compound, space group, case, method, remark, highest Γ-point phonon frequency [cm^-1]
Hg7S3SeTe3, No. 160, lattice fixed to that of Cd7S3SeTe3, PET-OMat-S (machine-learned potential), without LO-TO splitting, 258
WC-type MoN, P-6m2, +1.2% shear strain between [11-20] and [0001], r2SCAN, without LO-TO splitting, 517
VIr2Ga, No. 225, -, PET-OMat-S (machine-learned potential), without LO-TO splitting, 201
CaGeO3 perovskite, No. 62, "ε_biax = -2.25% in the (100) plane, all other strains zero", r²SCAN+D3(BJ), without LO-TO splitting, 866
Cs3RbBr4, No. 65, -, PBEsol, without LO-TO splitting, 87
LiNa2CuO2, No. 139, -, AM05, without LO-TO splitting, 763
CeSH, P63/mmc, -, PBEsol, without LO-TO splitting, 1141
CaSr3S4, P4/mmm, -, r²SCAN+D3(BJ)-ATM, without LO-TO splitting, 287
Ga3Sb3Te4Se2, No. 2, -, PBEsol, without LO-TO splitting, 144
Hg2Mg2Se3Te, No. 115, -, PBEsol, without LO-TO splitting, 286
PtSBr2, P21/m, +2% biaxial strain in the (100) plane, rVV10, without LO-TO splitting, 353
BeCdZn2Se4, No. 25, -, PBEsol, without LO-TO splitting, 491
InGaAlVAs4, No. 6, +0.8% strain applied along the [100] axis, PBEsol, without LO-TO splitting, 342
ZrS2Br2, No. 12, -, PET-OMat-S+D3(BJ) (machine-learned potential), without LO-TO splitting, 534
Ga2AlNSb2, No. 119, -, r2SCAN, without LO-TO splitting, 652
Ca2CdSO6, No. 148, -, r²SCAN+D3(BJ)-ATM, without LO-TO splitting, 772